Cu₂SiTe₃ (space group Cc, no. 9) by AMSET without the carriers' screening of phonons (r2SCAN's bands fitted to HSE06's, with spin-orbit coupling) -> AMSET-predicted Seebeck coefficient α at nh = 10¹⁹ cm⁻³ and T = 900 K 388 μV K⁻¹, inverse hole lifetime due to polar phonons in the impurity-free crystal at 900 K 24.0 per ps, relative contribution of polar optical phonons to hole scattering in the pure crystal at 900 K 77 %
orthorhombic ZnSiN2 (space group Pna21) by DD-RSH-CAM with spin-orbit coupling -> calculated DD-RSH-CAM Eg(min. direct) − Eg(fundamental) 0.37 eV